Calculated properties

Formula; Space group; Case; Method; Remark; Result
gas-phase reaction Ti(SiCl3)Cl3 → TiCl3 + SiCl3; -; -; ωB97M-V//PBE0-D3(BJ); not checked against measurements; "bond dissociation enthalpy at 298 K 157.8 kJ/mol; Gibbs energy of reaction at 298 K and 1 bar 104 kJ/mol; Gibbs energy of reaction at 500 K and 1 bar 63 kJ/mol; Gibbs energy of reaction at 700 K and 1 bar 23 kJ/mol"
H* on Mo(110) with 8.0 pre-adsorbed H* per nm²; -; cell cross-section 1.12 nm^2; rev-vdW-DF2; -; shortest bond from adsorbate H to surface Mo 1.90 Å
rutile SnO2; P42/mnm; Cd on Sn's site, charge -2; DFT (r2SCAN); such values missed their lab check, which had only other elements; "initial-state Sn 3d binding-energy shift from the perfect crystal (mean over 2 atoms 3.2 Å from the defect's centre) -1.04 eV; initial-state Sn 3d binding-energy shift from the perfect crystal (mean over 3 atoms 3.7 Å from the defect's centre) -0.74 eV"
the aqueous oxidation of the Ge-Ge bond of Ge(GeH3)3-GeH3 (a cluster model of germanium) by H2O2; -; 3 further explicit waters, etchant at 1 mol/L, one-step oxidation; ωB97M-V/SMD//B3LYP-D4; "this method missed its lab check; probably too high, as this functional overestimates saddles with a long O-O bond"; electronic energy of the transition state relative to the separated reactants (2 Ge-O bonds form, Ge-Ge breaks, O-O breaks and H transfer) 127.2 kJ/mol
TiO₂ in the rutile structure; -; 50% of the full epitaxial strain for a SnO₂ substrate applied to a (001) film, I4̄ symmetry, ideal rutile axes ordered a ≤ b; r²SCAN+rVV10; "not checked against measurements; its symmetry isn't settled"; "lattice constant a 4.665 Å; lattice constant b 4.665 Å; lattice constant c 2.923 Å; volume per formula unit 31.82 Å³"
NH₂/NH-terminated amorphous Si₃N₄ (4.3 NH₂/nm², 4.3 NH/nm²); -; "reaction [CHO2]* + MoCl5 → Cl* + [CHO2]MoCl4 at a full inhibitor layer of HCOOH (bound by HCOOH + NH2* → CHO2* + NH3; 4.3 per nm²), less one molecule per cell,, simulation cell cross-section 1.16 nm²"; r²SCAN+rVV10; "not checked against measurements; its edge-sharing tetrahedra may be unusually reactive; one patch of a glass that a learned potential made; the slab has a lower form"; reaction energy (from the separated reactants to the adsorbed products) -0.16 eV
2H-WSe₂; P6₃/mmc, #194; Ti in an interstitial position (Tiᵢ); r²SCAN+rVV10; -; "Bader charge of the Ti atom (defect charge +2) 1.38 e; Bader charge of the Ti atom (defect charge +1) 1.19 e"
amorphous SiO₂ surface with OH at an areal density of 4.1 nm⁻²; -; "surface O atom (bonded to Si, and to C of the adsorbate; 2.2 Å below the adsorbate-free surface's top heavy atom) beside reacted benzaldehyde (inserted into a surface Si-O bond), areal coverage of 0.69 per square nanometer"; HSE06 ΔSCF on r²SCAN+rVV10 geometries; "its lab check passed, but had no case like this; one small patch, and a learned potential made the glass; the surface is metastable, as it has a lower form; other products may be lower"; "core-level O 1s binding energy (from the vacuum level of the adsorbate-free surface, calibrated to one measured line) 538.11 eV; core-level O 1s binding-energy shift (relative to the substrate's own line) -0.06 eV"
a-HfO₂ slab with 6.7 surface OH per nm²; -; "reaction O-H* + Hf(MeCp)2Me(OMe) → O-Hf(MeCp)2Me* + MeOH (Hf(MeCp)2Me(OMe) = methoxo(methyl)bis(methylcyclopentadienyl)hafnium) at a full inhibitor layer of (dimethylamino)trimethylsilane (bound by SiMe3(NMe2) + H* → SiC3H9* + C2H7N; 2.5 per nm²), lateral cell area 1.19 nm², under 10 Pa of gas"; transition-state theory on ωB97M-V//r²SCAN+rVV10; "not checked against measurements; a surface atom is drawn up, over an unknown barrier; an unconfirmed saddle; one patch of a glass that a learned potential made; with estimated vibrations"; "log10 of the net rate per site in s⁻¹, ignoring competing reactions (150 °C) -21.8; log10 of the net rate per site in s⁻¹, ignoring competing reactions (250 °C) -18.4; log10 of the net rate per site in s⁻¹, ignoring competing reactions (350 °C) -16.1"
TaAs; I41md; free-standing 1.21 nm thick (100) film, 7 atomic layers, 300 K, current along [010]; RPBE on rescaled r²SCAN geometries; "not checked against measurements; functionals differ widely on its moments"; "ballistic conductance per width 2.94 G₀/nm; ballistic conductance per cross-sectional area 0.187 ×10¹⁵ S/m²; ratio to the bulk's ballistic conductance per area 4.62; ratio to the bulk's conductivity (at the same constant relaxation time) 2.37; share of the ballistic conductance in the majority spin channel 51 %"
non-crystalline In₂O₃; -; O atom (neighbours In at 2.06 Å (which has 5 O), In at 2.26 Å (6 O), In at 2.33 Å (6 O), In at 2.37 Å (6 O)), melt-quench model no. 3, without defects, 1 eV smearing, energy calibration from the experimental ZnO peak position; LAK with a full core hole on r²SCAN geometries; "not checked against measurements; a learned potential made the glass"; "peak cross-section of the O K-edge absorption (1st of 3 peaks) 1.00 Mb; peak cross-section of the O K-edge absorption (2nd of 3 peaks) 0.75 Mb; peak cross-section of the O K-edge absorption (3rd of 3 peaks) 0.35 Mb"
initially clean asymmetric-dimer Si(100)-p(2×2) with HCl added to a coverage of 6.8 × 10¹⁴ cm⁻²; -; recoil ejection of SiCl3 from the surface, outward momentum normal to the surface imparted to the entire SiCl₃ moiety, attached via 1 Si–Si bond with its Si lying 1.03 Å beneath the topmost atom, 1.18 nm² simulation cell, 0 K; DFT (r2SCAN); -; "length of its Si-Si bond to the surface (before the kick) 2.34 Å; mean Si-Cl bond length within the group (before the kick) 2.04 Å; total Bader charge of the group (before the kick) -0.30 e"